crystal, symmetry, functional, remark, heat of formation [eV atom⁻¹]
SnAu2GeTe4, "Fmm2, orthorhombic", PBEsol+D3(BJ), doubtful: it includes the strain energy of another functional's geometry, 0.1